Computed values

the aqueous cleavage of the Si-N bond of Si(NH2)3-NH2 (a cluster model of silicon nitride) by water (helped by H2SO4), 3 further explicit waters, etchant at 1 mol/L, its parts already together, associative path by ωB97M-V/SMD//B3LYP-D4 (remark: this method missed its lab check; in ωB97M-V/SMD it lies below a neighboring minimum, so is no barrier from that side) → Gibbs energy of the second transition state relative to the separated reactants (H transfer, 25 °C) -71.6 kJ/mol